DFT results

At the PET-OMAD-S (machine-learned potential) level, GeIn2MgN4 [I-42m, no. 121] (under biaxial strain of -1% in the (100) plane) shows a frequency of the lowest Γ-point optical mode (negative values denote imaginary frequencies) of 133.2 1/cm.
According to PBEsol, FH2K3 [Immm, no. 71] (at a pressure of 3 GPa) has a frequency of the lowest Γ-point optical mode (negative values denote imaginary frequencies) of 108.0 1/cm, a mean electronic dielectric constant ε∞ of 2.610 and a long-wavelength index of refraction (isotropic average) of 1.615.